First-principles data

compound	space group	system	theory	remark	formation energy ΔEf with the Fermi level at the center of the bandgap [eV]
tetragonal SrBiS2F	P4/nmm	missing fluorine atom, in the growth that favours it most	r²SCAN+rVV10 with HSE06 band edges	By its imaginary polar vibration the perfect crystal would distort at 0 K, and these numbers are for the undistorted form	-0.07
monoclinic magnesium zinc oxide (MgZn3O4)	Cm	missing magnesium atom, in the growth that favours it most	r²SCAN with HSE06 band edges	further charges may be stable	3.74
monoclinic Ta3SBr7	Cm	interstitial hydrogen, in the growth that favours it most	r²SCAN+rVV10 with HSE06 band edges	-	1.28
triclinic Ba8Al10O5(BO3)12	P-1	missing oxygen atom, site 2i at 0.32 0.29 0.09, in the growth that favours it most	r²SCAN with HSE06 band edges	-	1.99
stephanite (Ag5SbS4)	-	antisite antimony on the sulfur sublattice, site 4a at 0 0.48 0.97, in the growth that favours it most	r²SCAN with HSE06 band edges	-	1.38
cubic intermetallic La3Au3Bi4	I-43d	antisite gold on the lanthanum sublattice, in the growth that favours it most	r²SCAN+rVV10 with HSE06 band edges	-	1.60
orthorhombic silver tin selenide (Ag2SnSe3)	Imm2	nitrogen at the selenium position, site 2b at 0 0.5 0.27, in the growth that favours it most	r²SCAN+rVV10 with HSE06 band edges	-	3.22
monoclinic Nb2P4O15	P21	chlorine at the oxygen position, site 2a at 0.16 0.21 0.32, in the growth that favours it most	r²SCAN with HSE06 band edges	further charges may be stable	-0.53
BeZnGe2As4	I-42m	C on As's site, in the growth that favours it most	r²SCAN with HSE06 band edges	-	2.41
cubic Ag2O	-	missing oxygen atom, in equilibrium with the phases into which the crystal would decompose	r²SCAN with HSE06 band edges	further charges may be stable	0.34
2-MnP4	-	silicon at the phosphorus position, site 2i at 0.4 0.3 0.96, in the growth that favours it most	r²SCAN with HSE06 band edges	-	0.44
tetragonal calcium bismuth fluoride (Ca5Bi3F)	I4/mcm	carbon at the bismuth position, site 8h at 0.34 0.84 0, in the growth that favours it most	r²SCAN+rVV10 with HSE06 band edges	-	2.19